DFT results

Formula & Theory & Remark & Result \\
\hline
an O vacancy in amorphous In-Al-Zn oxide (In:Al:Zn = 3:1:2) & HSE06 & a learned potential made the glass; not checked against measurements & standard deviation among sites of the lowest single-hop migration barrier of the vacancy, charge state +2 0.22 eV \\
Cl dopant at the O site of amorphous Ga-Zn-O with cation ratio Ga:Zn = 2:1 & HISS & a learned potential made the glass; not checked against measurements; a lower hop is often missed; one hop doesn't show how mobile it is & SD of the lowest hop barrier over sites, Cl hopping at charge +1 0.97 eV \\